Computed values

the reaction Al(CH3)2* + MoO2Cl2* → Al(CH3)2Cl* + MoO2Cl* on Mo(111)
functional: rev-vdW-DF2
remark: this method puts whole depositions too far uphill
ΔE_rxn (species adsorbed separately): -0.56 eV

amorphous Si3N4 with 4.3 NH2 and 4.3 NH per nm², reaction WCl5 → WCl5* (in which the surface's Si-N bond parts), 1.16 nm² cell
functional: rev-vdW-DF2//r²SCAN+rVV10
remark: not checked against measurements; its edge-sharing tetrahedra may be unusually reactive; one patch of a glass that a learned potential made; the slab has a lower form
reaction energy from the separated reactants to the adsorbed products: -1.47 eV